Computed values

We ran HSE06 on r2SCAN geometries on an O atom (bonded to 1 Ga and 3 Zn; 3.45 Å from the defect) at interstitial H (charge +1; as a hydroxyl; nearest metals Ga at 2.5 Å, Zn at 2.5 Å, Zn at 2.5 Å, Zn at 2.6 Å and Ga at 3.0 Å) in InGaZnO₄ with an amorphous structure (remark: such values missed their lab check; a learned potential made the glass) and found that its C_Q(¹⁷O) is -2.69 MHz. When an O atom (bonded to 4 Ga; to 3 Ga without the defect; 2.92 Å from the defect) at an O vacancy (charge 0; the missing O was bonded to 3 Ga; nearest metals Ga at 1.4 Å, Ga at 1.5 Å, Ga at 2.1 Å, Ga at 3.2 Å and Ga at 3.3 Å) in amorphous Ga-Zn mixed oxide with a molar Ga-to-Zn ratio of 5:1 is calculated with r2SCAN meta-GGA (remark: such values missed their lab check; a learned potential made the glass), the C_Q(¹⁷O) is 3.43 MHz and the η (EFG) is 0.67. When an O atom (bonded to 1 In and 3 Zn at 1.87 to 2.27 Å) in amorphous In-Zn oxide (In:Zn = 1:1) (defect-free, quenched sample 3) is calculated with r2SCAN with semicore states (remark: such values missed their lab check; a learned potential made the glass), the C_Q(¹⁷O) is 3.10 MHz. We ran LAK on r2SCAN geometries on an O atom (bonded to 2 In and 2 Ga; 3.46 Å from the defect) at interstitial H (charge -1; as a hydroxyl; nearest metals Zn at 2.2 Å, In at 2.5 Å, In at 2.6 Å, Ga at 2.7 Å and Zn at 2.7 Å) in amorphous phase of In-Ga-Zn-O with 2:2:1 cation stoichiometry (remark: such values missed their lab check; a learned potential made the glass; metals trap two of the electrons, and in HSE06 such forms are almost never as stable as charge +1; includes a lasting rearrangement of the glass) and found that its C_Q(¹⁷O) is 2.86 MHz. When an O atom (bonded to 2 Ga and 1 Zn at 1.82 to 2.01 Å) in amorphous In-Ga-Zn oxide (In:Ga:Zn = 1:3:6) (defect-free, quenched sample 3) is calculated with r2SCAN with semicore states (remark: such values missed their lab check; a learned potential made the glass), the C_Q(¹⁷O) is 4.78 MHz. We ran HSE06 on r2SCAN geometries on an O atom (bonded to 1 In, 1 Ga and 1 Zn; 2.75 Å from the defect) at interstitial H (charge -1; as H on metal; nearest metals Zn at 1.6 Å, Ga at 1.8 Å, In at 3.1 Å, Ga at 3.2 Å and Ga at 3.2 Å) in amorphous phase of In-Ga-Zn-O with 1:2:1 cation stoichiometry (remark: such values missed their lab check; a learned potential made the glass; usually not the lowest form at this charge) and found that its C_Q(¹⁷O) is -4.37 MHz. When an O atom (bonded to 4 In; 2.73 Å from the defect) at an O vacancy holding one H (charge -1; as H on metal; the missing O was bonded to 3 In and 1 Zn; nearest metals Zn at 1.8 Å, In at 2.2 Å, In at 2.7 Å, In at 2.8 Å and In at 3.4 Å) in amorphous phase of In-Ga-Zn-O with 2:1:1 cation stoichiometry is calculated with HSE06 on r2SCAN geometries (remark: such values missed their lab check; a learned potential made the glass; it may ionize in a larger cell; metals trap two of the electrons, and in HSE06 such forms are almost never as stable as charge +1), the C_Q(¹⁷O) is 4.60 MHz. When an O atom (bonded to 4 In; 2.64 Å from the defect) at interstitial H (charge -1; as H on metal; nearest metals Zn at 1.7 Å, In at 2.3 Å, In at 2.4 Å, In at 2.5 Å and In at 3.0 Å) in amorphous In-Ga-Zn oxide (In:Ga:Zn = 4:1:1) is calculated with r2SCAN meta-GGA (remark: such values missed their lab check; a learned potential made the glass; usually not the lowest form at this charge; includes a lasting rearrangement of the glass), the C_Q(¹⁷O) is -1.78 MHz and the η (EFG) is 0.72. We ran HSE06 on r2SCAN geometries on an O atom (bonded to 1 In, 1 Ga and 2 Zn; 3.82 Å from the defect) at an O vacancy (charge 0; the missing O was bonded to 1 In and 3 Zn; nearest metals In at 1.6 Å, Zn at 1.8 Å, Zn at 2.3 Å, Zn at 2.4 Å and Ga at 3.6 Å) in amorphous phase of In-Ga-Zn-O with 1:1:2 cation stoichiometry (remark: such values missed their lab check; a learned potential made the glass) and found that its C_Q(¹⁷O) is 2.17 MHz. We ran r2SCAN meta-GGA on an O atom (bonded to 2 In, 1 Ga and 1 Zn; 3.43 Å from the defect) at an O vacancy (charge 0; the missing O was bonded to 2 In and 1 Zn; nearest metals In at 2.0 Å, Zn at 2.1 Å, In at 2.6 Å, In at 2.7 Å and Ga at 3.4 Å) in amorphous phase of In-Ga-Zn-O with 3:1:1 cation stoichiometry (remark: such values missed their lab check; a learned potential made the glass; it may ionize in a larger cell) and found that its C_Q(¹⁷O) is 2.73 MHz and its η (EFG) is 0.64. We ran r2SCAN meta-GGA on an O atom (bonded to 2 In and 1 Ga at 1.87 to 2.16 Å) in amorphous In-Ga mixed oxide with a molar In-to-Ga ratio of 1:2 (defect-free, quenched sample 1) (remark: such values missed their lab check; a learned potential made the glass) and found that its C_Q(¹⁷O) is 5.69 MHz and its η (EFG) is 0.34. We ran r2SCAN meta-GGA on an O atom (bonded to 2 In and 1 Ga at 1.84 to 2.19 Å) in amorphous phase of In-Ga-Zn-O with 4:2:3 cation stoichiometry (defect-free, quenched sample 6) (remark: such values missed their lab check; a learned potential made the glass; the sign means little, as η is near 1) and found that its C_Q(¹⁷O) is 4.74 MHz and its η (EFG) is 0.97. We ran LAK on r2SCAN geometries on an O atom (of a hydroxyl; neighbours In at 2.11 Å (which has 4 O), In at 2.18 Å (6 O); H at 0.992 Å; 0.99 Å from the defect) at an O vacancy holding two H (charge +2; as one H on metal and a hydroxyl; the missing O was bonded to 2 In and 2 Zn; nearest metals Zn at 1.9 Å, In at 2.0 Å, In at 2.3 Å, Zn at 3.0 Å and Zn at 3.5 Å) in amorphous In-Zn mixed oxide with a molar In-to-Zn ratio of 1:2 (remark: such values missed their lab check; a learned potential made the glass; the sign means little, as η is near 1) and found that its C_Q(¹⁷O) is 5.52 MHz and its η (EFG) is 0.97. We ran LAK on r2SCAN geometries on an O atom (bonded to 3 In and 1 Zn; 3.84 Å from the defect) at an O vacancy (charge +2; the missing O was bonded to 4 In; nearest metals In at 1.7 Å, In at 2.1 Å, In at 2.3 Å, In at 2.5 Å and Zn at 3.2 Å) in amorphous phase of In-Ga-Zn-O with 5:1:6 cation stoichiometry (remark: such values missed their lab check; a learned potential made the glass; includes a lasting rearrangement of the glass) and found that its C_Q(¹⁷O) is 2.37 MHz. We ran r2SCAN meta-GGA on an O atom (bonded to 3 In; 3.64 Å from the defect) at an O vacancy holding two H (charge 0; as two H on metals; the missing O was bonded to 4 In; nearest metals In at 2.0 Å, In at 2.1 Å, In at 2.9 Å, In at 3.2 Å and In at 3.6 Å) in In₂O₃ with an amorphous structure (remark: such values missed their lab check; a learned potential made the glass; the structure isn't a minimum in HSE06) and found that its C_Q(¹⁷O) is 5.19 MHz and its η (EFG) is 0.88. We ran r2SCAN meta-GGA on an O atom (bonded to 2 In and 2 Ga at 1.85 to 2.34 Å) in amorphous In-Ga mixed oxide with a molar In-to-Ga ratio of 1:1 (defect-free, quenched sample 2) (remark: such values missed their lab check; a learned potential made the glass) and found that its C_Q(¹⁷O) is 4.02 MHz and its η (EFG) is 0.57.